1. ordered Zr$_{0.5}$Ti$_{0.5}$Zn$_2$ (space group F-43m), +2.25% biaxial strain parallel to (001): PET-OMat-S (machine-learned potential) (remark: without LO-TO splitting) top zone-centre optical mode 274 1/cm
2. CNH6F (space group R3m), +0.5% biaxial strain in the (0001) plane: PBEsol+D3(BJ) (remark: without LO-TO splitting) top zone-centre optical mode 3013 1/cm